First-principles data

According to r2SCAN+rVV10, 151Eu Mössbauer spectroscopy of EuGa2Te4 (space group #66) has a Eu IS vs. EuF3 of -12.8 mm/s, an eQV_zz(Eu) of 5.19 mm/s, an electric field gradient Vzz at Eu of 4.13 ×10²¹ V/m² and an EFG asymmetry parameter η at the Eu site of 0.72.